Relaxed structures from a DFT study of interstitial O near the interface of amorphous HfO2 on amorphous In3GaZn2O8

They can include metastable forms and reference structures, such as a clean host or a free molecule. Learned potentials proposed many of the starting structures, and made any amorphous part.

A periodic cell (Ga10Hf40In30O161Zn20, charge +2), relaxed in HSE06:
261
Lattice="11 0 0 0 11 0 0 0 26.6804" pbc="T T T"
In 1.823 9.276 0.131
O 4.398 5.804 0.365
O 5.229 10.937 0.508
O 3.447 8.241 0.736
Ga 0.799 4.141 0.772
In 9.489 1.924 0.863
O 10.402 5.54 0.919
Zn 5.38 1.842 1.127
Zn 6.32 6.85 1.138
O 0.173 7.954 1.143
O 6.993 5.047 1.351
O 8.311 7.417 1.375
O 7.352 9.55 1.598
In 10.074 9.769 1.58
In 2.121 1.032 1.885
O 0.782 2.637 1.941
O 1.027 10.278 1.85
O 1.786 5.193 1.977
In 4.884 9.471 1.977
In 3.518 6.491 2.134
O 8.274 8.603 2.139
In 8.796 5.245 2.347
O 9.301 0.468 2.432
Ga 0.582 6.602 2.398
O 3.772 2.17 2.45
O 9.285 3.224 2.608
O 6.588 2.231 2.654
O 5.298 7.55 2.745
Zn 7.359 0.4 2.796
Zn 6.073 4.087 2.811
O 3.273 10.461 2.965
Zn 3.065 3.748 3.314
O 1.999 7.432 3.255
O 4.529 5.029 3.45
O 10.208 6.233 3.581
O 5.83 10.566 3.662
In 1.678 9.369 3.757
Zn 4.353 0.861 3.91
In 0.091 3.227 3.925
O 10.444 9.264 3.852
O 7.486 5.187 4.033
Zn 8.046 2.603 4.112
O 0.779 1.219 4.322
In 10.018 0.169 4.606
In 5.693 6.525 4.645
O 1.845 4.001 4.741
In 9.353 7.695 4.73
O 8.053 0.652 4.888
O 7.328 7.961 4.901
O 9.654 3.505 5.387
In 6.64 9.797 5.437
O 3.553 1.279 5.562
O 3.789 6.894 5.668
O 7.012 3.049 5.785
Ga 7.954 4.672 5.82
O 1.917 9.344 5.802
In 2.603 5.227 6.244
In 1.601 1.107 6.304
O 6.312 5.565 6.372
O 4.781 9.633 6.437
O 10.707 0.046 6.582
O 9.941 8.05 6.629
Ga 3.36 8.429 6.58
Ga 4.289 0.344 6.998
In 7.622 1.397 6.979
Zn 5.483 3.518 6.97
Zn 0.423 9.202 7.069
O 8.953 5.353 7.215
O 7.516 10.33 7.215
O 0.989 5.477 7.45
O 5.585 1.513 7.48
O 3.843 4.27 7.536
In 10.552 3.937 7.633
O 0.883 2.273 7.911
Ga 9.172 7.036 7.925
O 2.747 0.257 7.959
O 9.104 2.318 8.033
Zn 6.304 6.081 8.191
O 2.772 8.083 8.284
In 10.309 0.581 8.597
O 7.557 7.519 8.721
O 6.349 4.107 8.82
O 0.496 9.784 8.936
Zn 1.449 6.67 8.985
In 7.063 9.626 9.116
O 10.419 7.004 9.282
Zn 2.13 1.945 9.394
Zn 5.452 1.305 9.501
In 4.31 4.46 9.602
In 2.608 9.771 9.585
O 5.067 10.368 9.579
O 7.338 1.265 9.714
In 8.018 3.354 9.769
O 10 4.248 9.756
O 5.249 6.429 9.846
O 9.047 10.042 9.751
O 4.002 2.447 9.907
O 2.64 5.642 10.255
Ga 10.504 8.79 10.29
O 10.43 1.212 10.531
O 2.318 0.456 10.768
Ga 9.787 5.9 10.78
O 1.318 8.016 10.755
In 6.983 7.03 11.023
O 1.644 2.968 11.191
O 8 5.261 11.18
In 3.734 7.176 11.15
O 6.667 9.049 11.186
In 8.536 0.585 11.271
O 9.167 7.655 11.32
O 3.582 9.15 11.529
In 10.606 3.038 11.59
Ga 5.182 10.11 11.554
O 8.516 2.707 11.78
Zn 0.756 0.383 11.868
In 3.561 1.913 11.944
O 4.04 4.073 12.101
In 2.02 4.782 12.124
O 10.784 9.691 12.106
O 5.435 0.88 12.207
O 10.857 5.218 12.167
O 5.377 6.752 12.553
In 1.286 8.316 12.823
Zn 8.039 4.207 12.919
O 8.051 10.701 13.034
In 9.092 8.793 13.08
O 10.821 1.523 13.166
O 2.583 6.597 13.188
Ga 4.963 5.098 13.278
O 2.617 1.012 13.582
O 5.196 9.863 13.673
O 6.38 4.097 13.802
O 10.665 7.482 13.874
O 1.226 3.942 13.963
Zn 5.856 8.052 13.987
O 7.711 7.724 14.087
Hf 6.358 0.423 14.214
Zn 3.368 10.367 14.344
O 9.181 4.603 14.431
Hf 10.956 5.577 14.385
Zn 9.781 0.75 14.705
Hf 1.185 2.039 14.692
O 2.215 8.772 14.68
O 4.309 5.306 15.014
O 5.202 1.934 15.095
O 8.07 0.458 15.395
Hf 3.129 6.996 15.355
O 0.486 10.972 15.406
Zn 8.277 6.723 15.573
O 10.44 2.46 15.675
O 4.88 7.989 15.679
Hf 5.818 3.904 15.771
O 1.473 5.929 15.838
O 2.46 2.39 16.239
O 5.857 10.777 16.19
O 9.993 5.958 16.269
O 3.112 10.726 16.303
O 7.474 2.812 16.395
Hf 9.24 3.873 16.446
O 6.948 5.453 16.396
Hf 1.36 9.754 16.676
Hf 4.332 1.227 16.841
O 7.629 7.948 17.07
Hf 5.803 8.948 17.204
Hf 7.773 0.926 17.318
O 4.667 3.407 17.349
O 2.496 7.838 17.302
O 10.79 8.304 17.388
O 0.123 4.128 17.616
Hf 0.625 6.429 17.648
O 9.462 10.697 17.678
Hf 1.998 3.327 17.914
O 8.616 4.661 18.237
O 5.928 1.282 18.328
O 9.237 2.09 18.254
Hf 9.029 8.822 18.34
Hf 7.063 6.032 18.355
O 5.293 7.4 18.433
O 4.485 9.903 18.544
O 7.21 10.037 18.527
O 1.277 10.681 18.492
O 3.352 1.91 18.685
O 2.171 5.192 18.727
O 0.887 2.146 19.138
Hf 10.471 0.581 19.235
Hf 3.587 8.155 19.346
Hf 5.224 3.01 19.428
Hf 10.035 3.689 19.437
O 5.971 4.826 19.362
O 10.673 5.89 19.521
O 8.336 7.202 19.502
O 1.477 7.734 19.757
O 9.993 9.499 20.019
Hf 5.89 10.723 20.029
Hf 2.483 0.69 20.079
O 6.804 2.447 20.508
Hf 1.515 5.794 20.628
O 4.498 1.054 20.735
O 9.821 1.956 20.712
O 3.607 6.605 20.669
O 2.709 9.722 20.744
O 8.715 4.52 20.756
O 5.08 9.065 20.936
O 0.63 0.204 21.018
O 4.281 3.714 21.149
O 0.472 4.007 21.054
Hf 9.29 6.364 21.129
Hf 0.697 9.091 21.182
O 7.328 10.676 21.378
O 2.287 1.946 21.714
O 0.095 6.99 21.899
Hf 7.452 3.514 21.97
Hf 0.311 2.17 22.068
O 8.023 7.621 22.105
Hf 4.382 5.504 22.197
O 6.391 5.246 22.387
O 2.255 5.641 22.537
Hf 4.126 2.181 22.631
Hf 3.886 9.173 22.562
Hf 8.218 9.537 22.626
O 1.953 8.574 22.83
O 10.232 9.411 22.81
O 4.166 0.058 23.133
O 8.828 5.385 23.109
O 6.175 2.387 23.26
O 8.873 2.651 23.252
O 4.763 7.412 23.322
O 4.025 4.082 23.636
O 0.601 0.71 23.764
O 0.411 3.259 23.84
Hf 7.241 6.604 23.797
Hf 1.344 6.873 23.781
O 8.629 10.945 24.195
O 7.304 8.679 24.269
O 3.192 1.879 24.547
Hf 9.717 4.212 24.517
Hf 7.532 1.685 24.612
Hf 10.499 10.299 24.664
O 6.146 0.159 24.846
O 10.903 5.954 24.883
O 3.665 9.261 24.918
O 5.744 5.785 25.014
O 2.77 6.315 25.083
Hf 4.156 0.182 25.236
Hf 1.19 1.942 25.296
O 0.554 8.537 25.251
O 8.121 3.423 25.536
O 8.377 6.29 25.495
Hf 4.431 7.41 25.533
Hf 3.872 4.33 25.6
Hf 7.227 9.89 26.033
Zn 6.713 4.504 26.221
O 10.842 0.582 26.252
O 5.257 3.062 26.309
O 10.621 3.188 26.256
O 2.163 3.58 26.299
Hf 9.995 7.157 26.263
O 9.256 9.237 26.265
O 2.45 0.378 26.489
O 5.991 8.304 26.533
O 7.901 0.909 26.582

A periodic cell (Ga20Hf80In60O321Zn40, charge +2), relaxed in HSE06:
521
Lattice="11 11 0 -11 11 0 0 0 26.6804" pbc="T T T"
In -9.146 9.275 0.112
O 4.429 5.797 0.339
In 1.701 9.23 0.264
O 4.309 16.775 0.342
O 5.203 10.907 0.508
O -5.953 11.054 0.535
O 3.443 8.246 0.693
Ga 0.839 4.075 0.753
O -7.512 8.27 0.755
Ga 0.782 15.123 0.76
In -1.475 1.939 0.903
O -0.501 5.386 0.899
In -1.354 12.798 0.948
O -0.591 16.52 0.934
Zn 6.378 6.877 1.13
O 0.362 7.788 1.119
Zn 5.161 12.789 1.089
Zn -5.777 12.924 1.135
O 0.206 18.942 1.135
O -3.963 16.064 1.343
O -3.999 5.284 1.425
Zn -4.133 7.356 1.41
O -2.646 18.416 1.39
O -3.587 9.696 1.486
In -0.909 20.781 1.532
O -2.177 7.344 1.551
O 7.343 9.515 1.564
In -1.386 9.373 1.795
O -9.967 10.266 1.844
O 0.643 2.605 1.922
O 0.718 10.205 1.897
In 1.93 11.927 1.921
In -8.935 12.043 1.9
O 0.654 13.59 1.908
O 1.92 5.074 1.973
In -6.072 9.54 1.979
In 4.803 9.451 1.959
O 1.808 16.146 1.974
In 3.58 6.479 2.104
O 8.305 8.621 2.119
In 3.613 17.533 2.127
In -2.129 5.285 2.333
Ga 0.695 6.467 2.397
O 9.256 11.45 2.41
O 3.609 13.123 2.412
Zn 5.878 15.095 2.393
In -2.169 16.201 2.379
Ga 0.622 17.577 2.389
Zn -3.719 11.386 2.456
O -1.717 11.384 2.498
Zn 7.276 11.392 2.546
O -7.32 13.212 2.455
O 6.468 13.258 2.532
O -4.49 13.247 2.612
O -1.827 3.222 2.717
O 5.327 7.56 2.725
O -1.762 14.167 2.735
O -5.636 7.611 2.763
Zn -4.899 15.128 2.8
O 3.134 10.391 2.921
O -7.748 10.477 2.978
Zn 3.008 14.79 3.23
O 2.045 18.406 3.233
Zn 3.043 3.809 3.326
O 2.074 7.366 3.266
O 4.565 16.019 3.41
O 4.565 5.043 3.466
O 5.774 10.621 3.564
O -5.17 10.672 3.624
O -0.766 17.257 3.574
O -0.521 5.929 3.651
In -9.312 9.338 3.747
In 1.525 9.265 3.703
O -0.546 20.299 3.845
O -0.747 9.05 3.877
Zn 4.225 11.821 3.854
Zn -6.669 11.9 3.887
In 0.024 3.41 3.979
Zn 7.796 13.537 3.979
In 0.045 14.19 3.987
O -3.48 16.241 4.044
Zn -3.112 13.445 4.064
O -3.119 5.602 4.231
O 0.701 1.354 4.322
O 0.708 12.168 4.302
In -1.052 11.048 4.558
In 9.994 11.222 4.551
In 5.712 6.545 4.652
In -5.24 6.56 4.654
In -1.773 7.356 4.691
O 1.832 14.993 4.707
In -1.658 18.727 4.691
O 1.861 3.996 4.796
O 7.317 8.014 4.875
O -3.723 8.068 4.883
O 8.009 11.663 4.851
O -2.956 11.661 4.981
In -4.353 9.899 5.392
In 6.623 9.864 5.351
O -7.489 12.326 5.53
O 3.492 12.277 5.519
O -1.238 14.65 5.53
O -1.216 3.655 5.606
O 3.806 6.92 5.67
O 7.069 14.083 5.689
O 3.821 17.88 5.659
O -9.091 9.279 5.788
O 1.841 9.329 5.751
O -3.949 14.055 5.761
Ga -2.982 15.662 5.807
Ga -2.921 4.655 5.864
In 2.603 16.219 6.207
In 2.607 5.269 6.254
O 4.75 9.68 6.341
In 1.552 12.015 6.275
In -9.438 12.217 6.271
O -4.685 5.502 6.352
O -6.24 9.676 6.387
O -4.677 16.548 6.358
Ga 3.333 8.472 6.53
O -0.35 10.984 6.548
O 10.697 11.074 6.545
O -1.099 7.9 6.557
Ga -7.617 8.424 6.563
O -1.069 19.045 6.602
Ga -6.749 11.376 6.944
Ga 4.283 11.383 6.944
In 7.64 12.412 6.927
Zn -5.497 14.557 6.931
Zn 5.51 14.574 6.899
Zn 0.319 9.127 7.01
In -3.387 12.401 7.011
Zn 0.404 20.23 7.023
O -3.531 10.336 7.243
O 7.477 10.348 7.17
O -2.12 16.351 7.308
O -2.172 5.303 7.439
O -5.442 12.538 7.446
O 5.593 12.555 7.403
O 1.012 16.483 7.447
O 3.849 4.278 7.522
O 1.006 5.514 7.482
O 3.834 15.242 7.495
In -0.441 14.945 7.606
In -0.431 3.969 7.662
O 0.869 2.288 7.942
O 2.754 11.24 7.924
O -8.279 11.295 7.927
O 0.859 13.221 7.884
Ga -1.834 18.052 7.914
O -1.915 2.303 8.047
Ga -1.849 7.031 7.956
O -1.899 13.312 8.056
Zn -4.64 6.042 8.176
O 2.789 8.098 8.246
Zn -4.654 17.074 8.175
O 2.829 19.084 8.287
In -0.695 11.565 8.575
In 10.321 11.587 8.581
O -3.463 7.533 8.743
O -3.446 18.549 8.717
O -4.649 15.101 8.811
O 6.339 15.072 8.809
O 0.471 9.75 8.881
O 0.508 20.783 8.905
Zn 1.466 6.701 8.996
Zn 1.465 17.687 8.964
In -3.969 9.632 9.118
In 7.065 9.657 9.082
O -0.587 7.01 9.3
O -0.579 18.013 9.265
Zn 5.449 12.324 9.432
Zn -8.859 12.94 9.387
Zn 2.122 12.93 9.356
In -8.367 9.79 9.546
O 5.065 10.386 9.549
Zn -5.573 12.305 9.459
In 4.32 4.469 9.577
In 2.599 9.762 9.55
O -5.983 10.375 9.594
In 4.304 15.451 9.551
In -2.973 3.346 9.749
O 9.058 10.041 9.723
O 7.32 12.244 9.716
O -3.691 12.26 9.708
In -2.97 14.36 9.748
O -0.972 4.229 9.789
O -5.738 6.404 9.826
O 5.269 6.429 9.834
O -1.966 10.033 9.754
O -0.974 15.242 9.751
O 3.99 13.438 9.876
O -6.999 13.46 9.907
O 2.652 16.634 10.236
O 2.66 5.653 10.26
Ga -0.506 8.791 10.278
Ga -0.482 19.79 10.263
O -0.564 1.201 10.526
O -0.573 12.194 10.517
O 1.329 8.034 10.732
O 2.308 11.442 10.736
O 1.32 19.001 10.725
Ga -1.208 5.893 10.787
O -8.668 11.451 10.761
Ga -1.194 16.899 10.76
In -4.011 7.027 11.003
In 7.008 7.049 10.989
In 3.77 7.178 11.149
In 3.754 18.173 11.109
O 1.653 2.963 11.202
O -2.996 5.252 11.169
O -4.365 9.045 11.175
O 6.674 9.067 11.16
O 1.649 13.958 11.169
O -2.986 16.267 11.16
O -1.844 7.649 11.33
In -2.474 11.585 11.252
In 8.538 11.573 11.254
O -1.823 18.657 11.309
O -7.439 9.133 11.547
O 3.597 9.153 11.51
Ga 5.188 10.125 11.518
In -0.388 3.028 11.588
Ga -5.843 10.11 11.561
In -0.388 14.029 11.564
O -2.482 2.696 11.769
O -2.48 13.707 11.76
Zn -10.234 11.38 11.857
Zn 0.756 11.377 11.851
In -7.432 12.92 11.942
In 3.561 12.905 11.914
O 4.048 4.073 12.11
In 2.032 4.782 12.121
O -0.209 9.682 12.097
O 4.042 15.055 12.097
In 2.03 15.774 12.101
O -0.195 20.684 12.087
O -0.129 5.226 12.174
O -5.569 11.876 12.218
O 5.432 11.878 12.205
O -0.13 16.216 12.153
O -5.617 6.74 12.539
O 5.407 6.752 12.544
In 1.297 8.311 12.806
In 1.318 19.312 12.79
Zn -2.958 4.195 12.908
Zn -2.948 15.213 12.898
O -2.949 10.698 13.019
O 8.069 10.698 13.028
In -1.9 8.793 13.081
In -1.88 19.789 13.072
O -0.169 1.515 13.162
O 2.601 6.6 13.176
O -0.173 12.519 13.151
O 2.586 17.581 13.179
Ga 4.982 5.101 13.272
Ga 4.964 16.086 13.265
O -8.376 12.012 13.58
O 2.619 12.001 13.556
O -5.802 9.853 13.67
O 5.209 9.861 13.669
O -4.603 15.095 13.794
O 6.386 15.091 13.797
O -0.322 7.484 13.87
O 1.239 14.932 13.945
O -0.307 18.481 13.856
O 1.232 3.939 13.965
Zn -5.143 8.04 13.975
Zn 5.877 8.056 13.976
O -3.284 7.736 14.097
O 7.733 7.736 14.089
Hf -4.637 11.414 14.206
Hf 6.366 11.418 14.205
Zn -7.63 10.366 14.339
Zn 3.379 10.366 14.328
O -1.814 4.598 14.423
Hf -0.038 5.575 14.381
O -1.804 15.599 14.414
Hf -0.026 16.574 14.366
Hf 1.19 2.035 14.691
O 2.228 8.769 14.664
Zn -1.208 11.747 14.694
Zn 9.79 11.736 14.698
Hf 1.198 13.034 14.675
O 2.228 19.767 14.662
O 4.322 5.305 15.007
O 4.318 16.298 15.005
O -5.786 12.927 15.09
O 5.21 12.927 15.093
Hf 3.139 6.996 15.347
Hf 3.132 17.99 15.341
O -10.504 10.962 15.401
O 0.494 10.962 15.393
O -2.921 11.456 15.383
O 8.078 11.452 15.391
Zn -2.718 6.718 15.57
Zn -2.706 17.72 15.566
O -0.559 2.449 15.67
O -6.113 7.977 15.673
O 4.894 7.984 15.667
O -0.546 13.453 15.658
O 1.48 5.931 15.828
Hf -5.17 14.899 15.763
Hf 5.82 14.898 15.768
O 1.486 16.909 15.824
O -5.131 10.767 16.184
O 5.869 10.776 16.189
O -8.535 13.385 16.238
O 2.468 13.379 16.227
O -1 5.951 16.264
O -7.877 10.719 16.299
O 3.123 10.722 16.287
O -0.991 16.953 16.251
Hf -1.754 3.868 16.441
O -4.043 5.444 16.39
O -3.513 13.81 16.383
O 7.481 13.806 16.392
Hf -1.742 14.868 16.431
O -4.043 16.452 16.383
Hf -9.627 9.742 16.673
Hf 1.372 9.749 16.667
Hf -6.656 12.22 16.838
Hf 4.343 12.218 16.842
O -3.364 7.938 17.068
O 7.641 7.942 17.062
Hf -5.192 8.937 17.199
Hf 5.814 8.941 17.195
O 2.505 7.838 17.287
Hf -3.217 11.921 17.308
Hf 7.782 11.919 17.315
O -6.32 14.394 17.338
O 4.667 14.399 17.345
O 2.488 18.826 17.275
O -0.201 8.297 17.382
O -0.204 19.296 17.381
O 0.13 4.117 17.609
Hf 0.636 6.421 17.646
O 0.139 15.123 17.6
Hf 0.644 17.423 17.637
O -1.534 10.689 17.665
O 9.472 10.693 17.674
Hf 2.006 3.318 17.916
Hf 2.016 14.321 17.902
O -2.373 4.655 18.231
O -1.748 13.087 18.229
O -2.368 15.66 18.218
O -1.759 2.081 18.261
Hf -1.961 8.813 18.339
O -5.058 12.27 18.319
O 5.94 12.279 18.331
Hf -3.923 17.026 18.344
Hf -1.961 19.817 18.336
Hf -3.925 6.025 18.351
O -5.695 7.391 18.431
O 5.306 7.398 18.425
O -6.506 9.892 18.538
O 4.494 9.901 18.526
O -3.78 10.025 18.525
O 7.218 10.03 18.518
O -9.713 10.671 18.484
O 1.288 10.683 18.475
O 2.177 5.189 18.712
O -7.635 12.9 18.679
O 3.361 12.901 18.681
O 2.185 16.184 18.719
O 0.896 2.133 19.133
O 0.898 13.146 19.126
Hf -0.519 0.571 19.238
Hf -0.516 11.576 19.216
O -5.022 15.818 19.337
O 5.978 15.818 19.346
Hf -0.957 3.681 19.437
Hf -7.384 8.145 19.379
Hf 3.601 8.153 19.35
Hf -5.757 13.999 19.424
Hf 5.233 14.007 19.444
Hf -0.95 14.685 19.424
O -0.319 5.883 19.514
O -2.654 7.193 19.501
O -0.311 16.886 19.507
O -2.652 18.196 19.492
O 1.49 7.73 19.751
O 1.504 18.727 19.755
O -0.99 9.497 20.002
Hf -5.097 10.697 20.032
Hf 5.889 10.717 20.018
O -0.991 20.492 20.008
Hf -8.5 11.672 20.072
Hf 2.49 11.695 20.087
O -4.173 13.442 20.497
O 6.808 13.452 20.527
Hf 1.528 5.794 20.628
O 3.621 6.584 20.645
Hf 1.526 16.783 20.626
O -1.161 1.951 20.721
O -8.279 9.713 20.748
O 2.713 9.724 20.733
O -6.482 12.032 20.723
O 4.505 12.051 20.735
O -1.177 12.947 20.685
O -2.278 15.515 20.734
O 3.623 17.581 20.677
O -2.28 4.502 20.752
O -5.925 9.033 20.92
O 5.08 9.054 20.915
O 0.499 3.999 21.032
O -10.355 11.191 21.009
O 0.632 11.201 21.003
O 0.471 15 21.046
Hf -1.702 6.348 21.134
O -6.706 14.689 21.133
Hf -1.697 17.357 21.123
Hf 0.704 9.088 21.181
O 4.294 14.708 21.163
Hf 0.71 20.081 21.181
O -3.68 10.641 21.399
O 7.334 10.67 21.355
O -8.686 12.92 21.707
O 2.287 12.945 21.721
O 0.103 6.976 21.894
O 0.107 17.993 21.881
Hf -3.511 14.488 21.971
Hf 7.46 14.513 22
Hf 0.345 2.169 22.062
O -2.956 7.608 22.107
Hf 0.295 13.15 22.071
O -2.968 18.617 22.089
Hf 4.395 5.486 22.184
Hf 4.383 16.502 22.236
O -4.605 5.24 22.397
O -4.59 16.214 22.371
O 2.269 5.643 22.531
O 2.25 16.632 22.535
Hf -7.096 9.155 22.585
Hf 3.892 9.155 22.563
Hf 8.209 9.536 22.618
Hf -6.838 13.151 22.628
Hf 4.13 13.171 22.649
Hf -2.771 9.52 22.66
O 1.962 8.556 22.809
O -0.752 9.403 22.802
O 1.961 19.579 22.835
O -0.782 20.406 22.797
O -2.164 5.36 23.098
O -6.766 11.031 23.133
O 4.153 11.053 23.122
O -2.149 16.381 23.085
O -4.789 13.352 23.239
O -2.058 13.613 23.221
O -2.157 2.643 23.304
O -6.22 7.41 23.319
O 4.782 7.373 23.275
O 6.171 13.39 23.285
O 4.046 4.057 23.616
O 4.018 15.066 23.65
O 0.579 0.688 23.748
O 0.619 11.696 23.732
O 0.408 3.249 23.816
Hf -3.738 6.598 23.809
Hf 1.335 6.864 23.798
O 0.441 14.257 23.828
Hf -3.755 17.591 23.776
Hf 1.36 17.874 23.793
O 7.265 8.679 24.235
O -2.343 10.917 24.226
O 8.595 10.928 24.219
O -3.677 8.648 24.28
Hf -1.287 4.207 24.548
O -7.805 12.847 24.514
Hf -1.267 15.206 24.502
Hf -3.43 12.673 24.623
O 3.213 12.85 24.59
Hf -0.459 10.263 24.68
Hf 7.516 12.71 24.668
Hf -0.519 21.276 24.661
O 3.729 9.211 24.825
O -0.084 5.92 24.891
O -7.323 9.25 24.944
O -4.829 11.179 24.927
O 6.119 11.186 24.878
O -0.077 16.938 24.891
O -5.251 5.801 25.018
O 5.753 5.783 24.988
O 2.787 6.282 25.067
O 2.794 17.339 25.055
O 0.596 8.51 25.237
Hf 4.121 11.117 25.241
O 0.556 19.526 25.245
Hf 1.183 1.892 25.279
Hf -6.834 11.178 25.26
Hf 1.186 12.942 25.265
O -2.937 14.493 25.402
O -2.602 6.217 25.502
Hf 4.445 7.397 25.511
O -2.611 17.332 25.468
O -2.907 3.446 25.595
Hf 3.855 4.337 25.571
Hf -6.517 7.4 25.607
Hf 3.861 15.331 25.625
Hf 7.23 9.879 26
Hf -3.686 9.906 26.095
O -0.378 3.105 26.205
O -1.685 9.168 26.229
O -0.114 11.604 26.196
O -0.416 14.187 26.238
Zn -4.304 15.506 26.228
O -1.749 20.205 26.243
O -0.172 0.518 26.256
O 2.172 3.526 26.273
Zn -4.213 4.689 26.288
Hf -0.986 7.109 26.348
O -5.763 14.097 26.298
O 2.147 14.561 26.299
Hf -0.989 18.145 26.267
O 5.273 14.166 26.432
O 6.003 8.291 26.503
O 2.438 11.279 26.535
O -8.6 11.389 26.462
O -4.952 8.314 26.559
O 7.913 11.886 26.624
O -3.019 11.979 26.59
